Relaxed structures from a DFT study of WF6 adsorbed on α-cristobalite SiO2(101) with 4.9 Si-H per nm²

They can include metastable forms and reference structures, such as a clean host or a free molecule. Learned potentials proposed many of the starting structures, and made any amorphous part.

A slab (F6H16O56Si32W), relaxed in r2SCAN+rVV10 with the first 40 atoms held:
111
Lattice="12.8567 0 0 -2.0524 12.6918 0 0 0 29" pbc="T T F"
H 7.08 2.814 5
H 3.353 5.987 5
H -0.375 9.16 5
H 8.755 12.333 5
H 1.73 0.184 5.474
H 10.859 3.357 5.474
H 7.132 6.53 5.474
H 3.405 9.703 5.474
O 5.86 1.102 6.332
O 2.133 4.275 6.332
O 11.262 7.448 6.332
O 7.535 10.621 6.332
Si 6.589 2.542 6.355
Si 2.862 5.715 6.355
Si -0.866 8.888 6.355
Si 8.264 12.061 6.355
Si 2.254 0.294 6.843
O 9.267 0.518 6.773
Si 11.383 3.467 6.843
O 5.539 3.691 6.773
Si 7.656 6.64 6.843
O 1.812 6.864 6.773
Si 3.929 9.813 6.843
O 10.941 10.037 6.773
O 0 2.816 6.898
O 9.129 5.989 6.898
O 5.402 9.162 6.898
O 1.675 12.335 6.898
Si 5.232 0.017 7.345
O 2.383 1.84 7.29
Si 1.505 3.19 7.345
O 11.512 5.013 7.29
Si 10.634 6.363 7.345
O 7.785 8.186 7.29
Si 6.907 9.536 7.345
O 4.058 11.358 7.29
O 7.806 2.577 7.414
O 4.078 5.75 7.414
O 0.351 8.923 7.414
O 9.48 12.096 7.414
Si 9.104 1.719 7.844
Si 5.376 4.891 7.846
Si 1.649 8.065 7.845
Si 10.778 11.238 7.844
O 10.408 2.673 7.865
O 6.68 5.846 7.865
O 2.953 9.019 7.865
O -0.774 12.192 7.865
O 5.27 0.642 8.835
O 1.537 3.817 8.835
O 10.67 6.994 8.833
O 6.935 10.162 8.836
O 8.899 1.125 9.329
O 5.176 4.295 9.331
O 1.446 7.473 9.33
O 10.574 10.646 9.33
Si 4.7 0.378 10.319
O 0.223 2.116 10.327
Si 0.971 3.548 10.321
O 9.343 5.288 10.301
Si 10.097 6.719 10.315
O 5.605 8.472 10.326
Si 6.368 9.897 10.322
O 1.889 11.643 10.328
O 3.666 1.552 10.713
O -0.068 4.713 10.728
O 9.057 7.883 10.724
O 5.335 11.067 10.734
Si 9.507 1.284 10.818
Si 5.777 4.463 10.822
Si 2.046 7.633 10.822
Si -1.679 10.802 10.821
O 10.973 0.615 10.899
O 7.243 3.794 10.919
O 3.51 6.96 10.914
O -0.212 10.134 10.905
O 9.656 2.839 11.235
O 5.925 6.019 11.229
O 2.198 9.187 11.241
O -1.53 12.355 11.246
Si 12.481 1.007 11.344
Si 8.76 4.184 11.332
Si 5.021 7.357 11.345
Si 1.296 10.529 11.345
O 5.899 0.409 11.404
O 2.174 3.582 11.401
O 11.291 6.74 11.404
O 7.571 9.918 11.402
O 8.518 0.525 11.84
Si 3.49 2.731 11.817
O 4.784 3.705 11.846
Si -0.243 5.901 11.823
O 1.047 6.876 11.838
Si 8.888 9.07 11.82
O 10.184 10.038 11.837
Si 5.164 12.257 11.828
H 12.519 1.52 12.722
H 8.831 4.708 12.704
H 5.069 7.863 12.725
H 1.338 11.04 12.723
H 3.307 2.168 13.157
H -0.419 5.355 13.173
H 8.71 8.522 13.169
H 4.983 11.715 13.178
F 6.864 2.401 13.717
F 6.509 4.954 14.112
F 4.831 3.251 15.127
W 6.654 3.475 15.196
F 8.476 3.705 15.278
F 6.787 1.995 16.278
F 6.465 4.543 16.68

A slab (F6H16O56Si32W), relaxed in r2SCAN+rVV10 with the first 40 atoms held:
111
Lattice="12.8567 0 0 -2.0524 12.6918 0 0 0 29" pbc="T T F"
H 7.08 2.814 5
H 3.353 5.987 5
H -0.375 9.16 5
H 8.755 12.333 5
H 1.73 0.184 5.474
H 10.859 3.357 5.474
H 7.132 6.53 5.474
H 3.405 9.703 5.474
O 5.86 1.102 6.332
O 2.133 4.275 6.332
O 11.262 7.448 6.332
O 7.535 10.621 6.332
Si 6.589 2.542 6.355
Si 2.862 5.715 6.355
Si -0.866 8.888 6.355
Si 8.264 12.061 6.355
Si 2.254 0.294 6.843
O 9.267 0.518 6.773
Si 11.383 3.467 6.843
O 5.539 3.691 6.773
Si 7.656 6.64 6.843
O 1.812 6.864 6.773
Si 3.929 9.813 6.843
O 10.941 10.037 6.773
O 0 2.816 6.898
O 9.129 5.989 6.898
O 5.402 9.162 6.898
O 1.675 12.335 6.898
Si 5.232 0.017 7.345
O 2.383 1.84 7.29
Si 1.505 3.19 7.345
O 11.512 5.013 7.29
Si 10.634 6.363 7.345
O 7.785 8.186 7.29
Si 6.907 9.536 7.345
O 4.058 11.358 7.29
O 7.806 2.577 7.414
O 4.078 5.75 7.414
O 0.351 8.923 7.414
O 9.48 12.096 7.414
Si 9.104 1.719 7.844
Si 5.377 4.892 7.846
Si 1.649 8.065 7.844
Si 10.778 11.238 7.845
O 10.408 2.673 7.865
O 6.68 5.847 7.864
O 2.953 9.019 7.864
O -0.774 12.192 7.865
O 5.266 0.642 8.835
O 1.535 3.815 8.836
O 10.669 6.994 8.833
O 6.934 10.163 8.836
O 8.898 1.125 9.329
O 5.181 4.296 9.332
O 1.446 7.473 9.33
O 10.574 10.646 9.33
Si 4.693 0.379 10.318
O 0.21 2.118 10.325
Si 0.963 3.548 10.319
O 9.331 5.292 10.296
Si 10.09 6.72 10.313
O 5.597 8.476 10.323
Si 6.363 9.899 10.321
O 1.878 11.646 10.326
O 3.661 1.556 10.711
O -0.074 4.717 10.723
O 9.053 7.888 10.719
O 5.332 11.071 10.731
Si 9.501 1.287 10.819
Si 5.773 4.468 10.827
Si 2.04 7.635 10.824
Si -1.685 10.804 10.823
O 10.965 0.615 10.908
O 7.238 3.797 10.939
O 3.504 6.963 10.922
O -0.219 10.134 10.912
O 9.652 2.843 11.232
O 5.92 6.025 11.23
O 2.192 9.19 11.241
O -1.535 12.358 11.246
Si 12.474 1.009 11.346
Si 8.759 4.189 11.335
Si 5.016 7.362 11.347
Si 1.291 10.532 11.346
O 5.889 0.406 11.403
O 2.161 3.577 11.405
O 11.281 6.737 11.406
O 7.563 9.917 11.404
O 8.507 0.533 11.841
Si 3.482 2.732 11.816
O 4.77 3.714 11.845
Si -0.25 5.901 11.822
O 1.038 6.88 11.837
Si 8.882 9.071 11.819
O 10.176 10.042 11.837
Si 5.158 12.259 11.827
H 12.518 1.523 12.723
H 8.844 4.716 12.704
H 5.069 7.872 12.726
H 1.337 11.043 12.724
H 3.307 2.168 13.158
H -0.422 5.351 13.17
H 8.707 8.518 13.166
H 4.979 11.714 13.177
F 6.678 2.29 13.723
F 6.528 4.876 14.073
F 4.765 3.325 15.178
W 6.6 3.408 15.18
F 8.437 3.496 15.187
F 6.658 1.948 16.295
F 6.556 4.516 16.646

A slab (F6H16O56Si32W), relaxed in r2SCAN+rVV10 with the first 40 atoms held:
111
Lattice="12.8567 0 0 -2.0524 12.6918 0 0 0 29" pbc="T T F"
H 7.08 2.814 5
H 3.353 5.987 5
H -0.375 9.16 5
H 8.755 12.333 5
H 1.73 0.184 5.474
H 10.859 3.357 5.474
H 7.132 6.53 5.474
H 3.405 9.703 5.474
O 5.86 1.102 6.332
O 2.133 4.275 6.332
O 11.262 7.448 6.332
O 7.535 10.621 6.332
Si 6.589 2.542 6.355
Si 2.862 5.715 6.355
Si -0.866 8.888 6.355
Si 8.264 12.061 6.355
Si 2.254 0.294 6.843
O 9.267 0.518 6.773
Si 11.383 3.467 6.843
O 5.539 3.691 6.773
Si 7.656 6.64 6.843
O 1.812 6.864 6.773
Si 3.929 9.813 6.843
O 10.941 10.037 6.773
O 0 2.816 6.898
O 9.129 5.989 6.898
O 5.402 9.162 6.898
O 1.675 12.335 6.898
Si 5.232 0.017 7.345
O 2.383 1.84 7.29
Si 1.505 3.19 7.345
O 11.512 5.013 7.29
Si 10.634 6.363 7.345
O 7.785 8.186 7.29
Si 6.907 9.536 7.345
O 4.058 11.358 7.29
O 7.806 2.577 7.414
O 4.078 5.75 7.414
O 0.351 8.923 7.414
O 9.48 12.096 7.414
Si 9.104 1.719 7.845
Si 5.376 4.892 7.845
Si 1.648 8.065 7.845
Si 10.778 11.238 7.845
O 10.408 2.673 7.865
O 6.681 5.846 7.865
O 2.954 9.018 7.866
O -0.774 12.192 7.865
O 5.266 0.641 8.836
O 1.538 3.815 8.836
O 10.666 6.992 8.834
O 6.943 10.164 8.835
O 8.902 1.124 9.329
O 5.173 4.301 9.331
O 1.435 7.474 9.33
O 10.575 10.644 9.33
Si 4.708 0.348 10.32
O 0.242 2.096 10.325
Si 0.986 3.531 10.324
O 9.384 5.271 10.33
Si 10.117 6.71 10.323
O 5.662 8.431 10.316
Si 6.389 9.874 10.322
O 1.919 11.602 10.313
O 3.653 1.496 10.741
O -0.062 4.684 10.746
O 9.069 7.861 10.746
O 5.337 11.023 10.743
Si 9.514 1.268 10.818
Si 5.788 4.439 10.819
Si 2.061 7.613 10.813
Si -1.668 10.79 10.818
O 10.983 0.604 10.892
O 7.262 3.785 10.879
O 3.534 6.96 10.855
O -0.201 10.121 10.889
Si 12.49 0.993 11.343
O 9.66 2.818 11.255
Si 8.767 4.166 11.341
O 5.921 5.985 11.273
Si 5.034 7.338 11.335
O 2.2 9.16 11.263
Si 1.306 10.508 11.34
O -1.521 12.34 11.253
O 5.913 0.382 11.398
O 2.198 3.564 11.394
O 11.333 6.753 11.388
O 7.594 9.914 11.398
O 8.527 0.494 11.833
Si 3.503 2.699 11.82
O 4.818 3.64 11.829
Si -0.225 5.887 11.824
O 1.092 6.828 11.839
Si 8.904 9.06 11.829
O 10.206 10.02 11.839
Si 5.174 12.224 11.826
H 12.522 1.51 12.72
H 8.792 4.681 12.719
H 5.054 7.876 12.704
H 1.339 11.036 12.712
H 3.316 2.172 13.176
H -0.425 5.36 13.176
H 8.718 8.527 13.182
H 4.993 11.692 13.18
F 3.428 5.667 13.548
F 1.61 4.118 14.558
F 1.494 6.687 14.967
W 2.76 5.383 15.237
F 4.028 4.08 15.509
F 3.917 6.648 15.902
F 2.098 5.086 16.925
